DFT results

amorphous InGaZnO4 with a low mass density of 5.24 g cm⁻³, In atom (neighbours O at 2.02, 2.11, 2.11 and 2.19 Å; nearest metal Ga at 3.12 Å; 1.82 Å from the defect) at an O vacancy holding one H (charge 0; as H on metal; the missing O was bonded to 2 In and 1 Zn; nearest metals In at 1.8 Å, In at 1.9 Å, Zn at 2.2 Å, Zn at 2.5 Å and In at 3.5 Å); DFT (r2SCAN) (remark: a learned potential made the glass; this form is never the stable one in HSE06); N_s↑ − N_s↓ in the atom's PAW sphere 0.020 electrons; p component of the local spin magnetization in the PAW sphere 0.034 electrons; d spin density integrated over the atom's PAW sphere 0.011 electrons